Simulation summary

| Crystal | Symmetry | Functional | Enthalpy of formation [eV per atom] |
|---|---|---|---|
| Ba2BN2H3 | Cm | DFT-r2SCAN | -0.8 |
| TlPd$_{2}$Se$_{3}$ | P$\bar{3}$m1 | optB86b-vdW | -0.4 |